Computed values

NaLi2SbCl8 [P-1] / r²SCAN+rVV10 / effective mass of electrons 2.20 mₑ
silver antimonate [C2/m] / r²SCAN shifted to the HSE06 gap / long-wavelength limit of the optical refractive index n∞ 1.99 / optical permittivity ε_opt 3.96 / refractive index at 589 nm 2.06 / optical anisotropy Δn in the long-wavelength limit 0.040 / double refraction for 589 nm light 0.024 / direct-transition absorption onset at α = 1 × 10⁴ cm⁻¹ 2.49 eV